Computed values

crystal; space group; functional; result
Sb5O7I; P-62c, #190; r2SCAN+rVV10; "antimony 5s occupation number per atom 1.5; antimony 5s band centre (filled states only, valence band top at zero) -6.32 eV; antimony 5p occupation number per atom 1.6; antimony 5p band centre (filled states only, valence band top at zero) -3.77 eV; oxygen 2p occupation number per atom 5.0; oxygen 2p band centre (filled states only, valence band top at zero) -3.49 eV"
NH4Zn(HPO4)(H2PO4); P21/c, #14; r2SCAN+rVV10; "first-order pressure coefficient of the electronic gap 99.1 meV/GPa; calculated dE_g/d ln V -2.80 eV; calculated hydrostatic deformation potential of the lowest direct gap (dE/d ln V) -2.80 eV; bulk modulus B 28.3 GPa"
AgCuCdSiTe4; I-4; r2SCAN+rVV10; "principal EFG component Vzz at the Cd site 5.15 ×10²¹ V/m²; asymmetry parameter of the electric field gradient at Cd 0.00; principal EFG component Vzz at the Si site 0.04 ×10²¹ V/m²; asymmetry parameter of the electric field gradient at Si 0.00; principal EFG component Vzz at the Te site 39.7 ×10²¹ V/m²; asymmetry parameter of the electric field gradient at Te 0.39"
La8Ir2Pt3; C2/m; r2SCAN meta-GGA; "PDOS(EF) of lanthanum 5d orbitals per eV per atom of La 0.86; PDOS(EF) of lanthanum 4f orbitals per eV per atom of La 0.084; PDOS(EF) of iridium 5d orbitals per eV per atom of Ir 0.083; PDOS(EF) of platinum 5d orbitals per eV per atom of Pt 0.067"
Y3MgZn; Cmcm, #63; r2SCAN meta-GGA; "d ln M/d ln V 0.28; bulk modulus B 48.5 GPa"
ZnGa5Al6; C2/m, #12; r2SCAN meta-GGA; "hyperbolic window width 0.00 eV; mean interband ε″ (800–2500 nm) 68"
GdPd2Ga; Pnma, #62; r2SCAN meta-GGA; "plasma frequency ωp 3.37 eV; square root of the mean-square Fermi velocity 3.93 ×10⁵ m/s; interconnect figure of merit ρλ 18.3 ×10⁻¹⁶ Ω m²; ωp,min 2.90 eV; largest intraband plasma frequency 4.00 eV; product of resistivity and electron mean free path along the most favourable axis 13.3 ×10⁻¹⁶ Ω m²"
YbHAt; P4/nmm, #129; r2SCAN+rVV10 shifted to the HSE06 gap; "real part of the refractive index at 589 nm with the electric field perpendicular to c 2.54; index of refraction for c-polarized light (589 nm) 2.46"
Li3Ce3HfSe8; R-3m, #166; r2SCAN+rVV10; μ_0M_s 0.091 T
La2Pt4AgZn3; P-4m2; r2SCAN meta-GGA; "unscreened plasma energy of the conduction electrons 3.97 eV; energy of the lowest plasmon mode 10.58 eV; localized surface plasmon resonance quality factor −ε1/ε2 at 633 nm 0.36; solar absorptance αs (opaque) 40 %; daylight transmittance of a 10 nm film 34 %; hyperbolic window width 0.00 eV"
K2ThIrO6; Fm-3m, #225; r2SCAN meta-GGA; "iridium 5d occupation number per atom 5.9; iridium 5d band centre (filled states only, valence band top at zero) -5.10 eV; oxygen 2p occupation number per atom 4.8; oxygen 2p band centre (filled states only, valence band top at zero) -2.69 eV"
BaGaSn; P63/mmc, #194; r2SCAN meta-GGA; "tin 5s occupation number per atom 1.4; centroid of the occupied Sn 5s PDOS (EF = 0) -7.51 eV; tin 5p occupation number per atom 3.2; centroid of the occupied Sn 5p PDOS (EF = 0) -2.36 eV"